{"formula": "monoclinic Ti2Si3C5", "sg": "Cm, #8", "xc": "GGA-PBEsol", "average volume per atom [Å³ per atom]": 11.3}